| Crystal | Case | Method | Remark | Initial-state O 1s binding-energy shift (relative to its element's mean in the defect-free film) [eV] | Initial-state O 1s binding-energy shift (relative to the same atom without the defect) [eV] |
|---|---|---|---|---|---|
| amorphous InGaZnO_x (In/Ga/Zn molar ratio 3/2/1) | O atom (bonded to 2 In and 2 Ga; 2.72 Å from the defect) at an O vacancy holding two H (charge 0; as two H on metals; the missing O was bonded to 2 In, 1 Ga and 1 Zn; nearest metals Zn at 1.7 Å, Ga at 2.0 Å, In at 2.8 Å, In at 2.8 Å and In at 3.2 Å) | r²SCAN | not checked against measurements; a learned potential made the glass; includes a lasting rearrangement of the glass; with the core hole its sign may differ | 0.47 | 0.08 |
| amorphous oxide of Ga and Zn in the atomic ratio 5:1 | O atom (bonded to 3 Ga; 3.23 Å from the defect) at an O vacancy (charge 0; the missing O was bonded to 3 Ga; nearest metals Ga at 1.4 Å, Ga at 1.6 Å, Ga at 2.6 Å, Ga at 3.3 Å and Ga at 3.3 Å) | r²SCAN | not checked against measurements; a learned potential made the glass; includes a lasting rearrangement of the glass; with the core hole its sign may differ | 0.00 | -0.20 |
| amorphous InGaZnO_x (In/Ga/Zn molar ratio 2/3/1) | O atom (bonded to 4 In; 3.87 Å from the defect) at interstitial H (charge +1; as a hydroxyl; nearest metals Ga at 2.5 Å, Ga at 2.6 Å, Ga at 2.6 Å, Zn at 2.7 Å and In at 2.8 Å) | r²SCAN | not checked against measurements; a learned potential made the glass; without the cell's charged background, about 0.2 eV higher per unit of positive charge; with the core hole its sign may differ | 0.35 | -0.01 |
| amorphous oxide of In and Zn in the atomic ratio 1:3 | O atom (bonded to 2 In and 2 Zn; 3.14 Å from the defect) at an O vacancy holding one H (charge +1; as H on metal; the missing O was bonded to 2 In and 2 Zn; nearest metals Zn at 1.9 Å, Zn at 2.2 Å, In at 2.4 Å, In at 2.4 Å and Zn at 3.1 Å) | r²SCAN | not checked against measurements; a learned potential made the glass; without the cell's charged background, about 0.2 eV higher per unit of positive charge; with the core hole its sign may differ | 0.30 | 0.13 |
| amorphous InGaZnO_x (In/Ga/Zn molar ratio 3/1/1) | O atom (bonded to 3 In and 1 Zn; 2.71 Å from the defect) at an O vacancy (charge 0; the missing O was bonded to 4 In; nearest metals In at 1.9 Å, In at 2.3 Å, In at 2.6 Å, In at 2.6 Å and In at 2.8 Å) | r²SCAN | not checked against measurements; a learned potential made the glass; it may ionize in a larger cell; with the core hole its sign may differ | 0.38 | 0.10 |
| amorphous oxide of Ga and Zn in the atomic ratio 1:1 | O atom (bonded to 2 Ga and 1 Zn; 3.04 Å from the defect) at interstitial H (charge +1; as a hydroxyl; nearest metals Ga at 2.3 Å, Zn at 2.4 Å, Zn at 2.5 Å, Ga at 2.7 Å and Ga at 2.8 Å) | r²SCAN | not checked against measurements; a learned potential made the glass; without the cell's charged background, about 0.2 eV higher per unit of positive charge; with the core hole its sign may differ | -0.08 | 0.07 |
| amorphous Ga2O3 (a-Ga2O3) | O atom (bonded to 3 Ga; 2.75 Å from the defect) at an O vacancy (charge +2; the missing O was bonded to 2 Ga; nearest metals Ga at 2.5 Å, Ga at 2.9 Å, Ga at 3.2 Å, Ga at 3.4 Å and Ga at 3.6 Å) | r²SCAN | not checked against measurements; a learned potential made the glass; includes a lasting rearrangement of the glass; without the cell's charged background, about 0.2 eV higher per unit of positive charge; with the core hole its sign may differ | 1.01 | 0.56 |
| amorphous oxide of Ga and Zn in the atomic ratio 1:5 | O atom (bonded to 4 Zn; 2.75 Å from the defect) at interstitial H (charge -1; as H on metal; nearest metals Zn at 1.6 Å, Zn at 1.6 Å, Zn at 2.8 Å, Zn at 2.9 Å and Zn at 3.2 Å) | r²SCAN | not checked against measurements; a learned potential made the glass; usually not the lowest form at this charge; includes a lasting rearrangement of the glass; without the cell's charged background, about 0.2 eV higher per unit of positive charge; with the core hole its sign may differ | -0.03 | -0.30 |
| amorphous oxide of Ga and Zn in the atomic ratio 2:1 | O atom (bonded to 1 Ga and 2 Zn; 2.77 Å from the defect) at an O vacancy with one H 3.5 Å away (charge -1; as H on metal; the missing O was bonded to 2 Ga and 1 Zn; the metals nearest to the vacant site are Ga at 1.3 Å, Ga at 1.8 Å, Zn at 2.1 Å, Ga at 3.2 Å and Ga at 3.5 Å) | r²SCAN | not checked against measurements; a learned potential made the glass; metals trap two of the electrons; without the cell's charged background, about 0.2 eV higher per unit of positive charge; with the core hole its sign may differ | -0.21 | 0.04 |
| amorphous In-Ga-Zn oxide (In:Ga:Zn = 1:4:1) | O atom (bonded to 3 Ga; 2.65 Å from the defect) at an O vacancy (charge 0; the missing O was bonded to 1 In, 2 Ga and 1 Zn; nearest metals Ga at 1.5 Å, Zn at 1.7 Å, Ga at 2.3 Å, In at 2.3 Å and Ga at 3.5 Å) | r²SCAN | not checked against measurements; a learned potential made the glass; with the core hole its sign may differ | -0.46 | -0.06 |
| amorphous In-Ga-Zn oxide (In:Ga:Zn = 1:3:6) | O atom (bonded to 3 Zn; 2.77 Å from the defect) at an O vacancy holding one H (charge -1; as H on metal; the missing O was bonded to 1 Ga and 3 Zn; nearest metals Zn at 1.5 Å, Ga at 1.7 Å, Zn at 2.0 Å, Zn at 2.3 Å and Ga at 3.5 Å) | r²SCAN | not checked against measurements; a learned potential made the glass; metals trap two of the electrons, and in HSE06 such forms are almost never as stable as charge +1; without the cell's charged background, about 0.2 eV higher per unit of positive charge; with the core hole its sign may differ | -0.67 | -0.07 |